PbGe₂Si₂ [Imm2]
functional: PET-OMAD-S (machine-learned potential)
enthalpy of formation: 0.21 eV per atom